Task: estimate the r2SCAN+rVV10 result for Ti<sub>4</sub>MoTe<sub>4</sub> (space group I4/m).
Answer: −ε<sub>1</sub>/ε<sub>2</sub> at 633 nm 0.00, reflectivity R(λ = 633 nm) 47 %, mean imaginary relative permittivity ε″ due to interband transitions in the 800–2500 nm range 18.2, volume-normalized absorption cross-section of a small spherical particle in water, averaged over λ = 700–1350 nm 4.2 μm² per μm³ and volume-normalized absorption cross-section of a small spherical particle in water, averaged over λ = 400–700 nm 14.4 μm² per μm³